According to HSEsol+SOC, Mg6YSc3Co4 (space group No. 8) (remark: doubtful: it includes the strain energy of another functional's geometry) has an alloy formation enthalpy from the Cmmm parent compounds Mg3Y2Co2 and Mg3Sc2Co2 of 9.892 meV per atom.